Formula & Space group & Case & Functional & Remark & Result \\
\hline
LaAgTe2 & R-3m & - & HSE06 & - & calculated band gap 1.69 eV \\
Al$_5$C$_{20}$N$_4$PSi$_{18}$ & Pm, monoclinic & (010) surface plane & r2SCAN & may be polar & surface energy 2.89 J/m² \\